With DFT-r2SCAN, we obtain for orthorhombic SnGe (Imm2) (strained +1.12% in shear between [010] and [100]) (remark: without LO-TO splitting) a top optical phonon of 250 cm-1.
With rVV10, we obtain for orthorhombic PbSnSeTe (Pmc2_1) (remark: without LO-TO splitting) a top optical phonon of 167 cm-1.
Calculations on W2Ni (Cmmm) with DFT-PBEsol (remark: without LO-TO splitting) yield a top optical phonon of 224 cm-1.
With DFT-PBEsol, we obtain for trigonal Cd3MgS3Se (P3m1) (at p = 3 GPa) (remark: without LO-TO splitting) a top optical phonon of 345 cm-1.